First-principles data

r2SCAN gives interstitial H near Si₃N₄ on polar GaN faces (a-Si₃N₄/GaN(0001) (Ga face) interface 1, 1.0 Å into the a-Si₃N₄, 1 N bonded at q = +1, 1 Si bonded at q = -1) (remark: one site in one model; the defect moves or rebonds away from this site; the same calculation in HSE06 missed its lab check) an effective U for charge state 0 of -2.96 eV.
RPBE//rev-vdW-DF2 gives the reaction Ru(Me-amd)2(CO)2* → Ru(CH3NC(CH3)NCH2)(Me-amd)(CO)2* + H* on Al-terminated RuAl(100) precovered with 2.5 CH3 per nm² (1.61 nm² cell, Me-amd: N,N'-dimethylacetamidinate) (remark: the barrier may be far too high, as the path may not begin at the reactant's lowest pose; it binds differently on the clean surface) a transition-state destabilisation relative to the clean surface, both energies referenced to the gas (positive = less stable) of -0.06 eV.